V2W2BC3 (Cm) / SCAN / density of states within about 0.4 eV of the Fermi energy: 0.468 states/eV per atom
Mg4CuGa (C2/c), Mg_i (q = 0), 24-atom cell / DFT-PBEsol / density of states within about 0.4 eV of the Fermi energy: 0.358 states/eV per atom
MgGa12 (Im-3), H_i (q = 0), 26-atom cell / LAK / density of states within about 0.4 eV of the Fermi energy: 0.341 states/eV per atom
Sr2PtNi3Sb4 (P-4m2), Pt_Sb (q = 0) (site 2 of 3), 30-atom cell / DFT-HSE06 / density of states within about 0.4 eV of the Fermi energy: 0.428 states/eV per atom
Si2CGe (Pmm2), V_Si (q = 0) (site 5 of 6), 48-atom cell / DFT-r2SCAN / density of states within about 0.4 eV of the Fermi energy: 0.105 states/eV per atom
V3Fe3Al2 (R3m), neutral vanadium on the Al site (next to 7 Fe and 7 V), 32-atom cell / DFT-PBEsol / density of states within about 0.4 eV of the Fermi energy: 0.689 states/eV per atom / spin polarization around the Fermi energy: -13.07 % / net μ_spin per cell: 9.747 Bohr magnetons / maximum site-projected spin moment: 1.347 Bohr magnetons
ordered Hf0.5Ti0.5Pd2 (Cmmm) / BEEF-vdW / density of states within about 0.4 eV of the Fermi energy: 0.640 states/eV per atom / highest Γ-point phonon frequency of the simulation cell: 206.4 cm⁻¹ / mixing enthalpy with respect to I4/mmm TiPd2 and I4/mmm HfPd2: 9.797 meV/atom
LaCu2GaGe (I4mm) / DFT-PBEsol / density of states within about 0.4 eV of the Fermi energy: 0.392 states/eV per atom
Mo5Ru8Co (Cm), W_Mo (next to 8 Mo and 4 Ru), 1 in 15 / DFT-r2SCAN / density of states within about 0.4 eV of the Fermi energy: 0.958 states/eV per atom
Ir3PtNi4Si8 (Pm) / HISS / density of states within about 0.4 eV of the Fermi energy: 0.161 states/eV per atom
Rh3Mg2In (P4/mmm) / DFT-HSE06 / density of states within about 0.4 eV of the Fermi energy: 0.308 states/eV per atom
HfFe4Pt (F-43m), Pt_Fe (q = 0), 24-atom cell / DFT (LDA) / density of states within about 0.4 eV of the Fermi energy: 1.092 states/eV per atom / spin polarization around the Fermi energy: -22.59 % / net μ_spin per cell: 29.27 Bohr magnetons / maximum site-projected spin moment: 1.940 Bohr magnetons